Computed values

compound  space group  theory  computed smallest direct gap [eV]  computed E_gap with SO coupling [eV]
V2SrCs2O7  No. 15  HSE  5.23  5.14